Computed values

Within r²SCAN+rVV10, a Cl atom (in ClMo; bonded to Mo, and to 2 W of the surface) of the adsorbed product of the step MoCl3* → MoCl2* + Cl* (earlier: MoCl5 dissociates at its bond to Cl, then the fragment gives Cl to the face) on bare W(110) (coverage 0.88 per nm²) (remark: one Cl had left the Mo atom beforehand, which the equation doesn't show; the product may have lower forms) is found to have a bond length Cl-Mo of 2.66 Å, a shortest bond length Cl-W (to the surface) of 2.61 Å, a longest bond length Cl-W (to the surface) of 2.71 Å and a height above the adsorbate-free surface's top heavy atom of 2.3 Å.